Computed values

Compound, Symmetry, Functional, Remark, Formation energy referenced to the P4/mmm phases of Ti2WAl and Nb2WAl [meV/atom]
TiNb3W2Al2, #107, optB88-vdW, doubtful: it includes the strain energy of another functional's geometry, -18.37